{"compound": "low-density a-InGaZnO₄ model with ρ = 4.75 g·cm⁻³", "system": "O atom (bonded to 1 In and 2 Ga at 1.83 to 2.27 Å), pristine, quenched model 3", "method": "LAK on r2SCAN geometries", "remark": "such values missed their lab check; a learned potential made the glass", "¹⁷O QCC (C_Q) [MHz]": 4.55}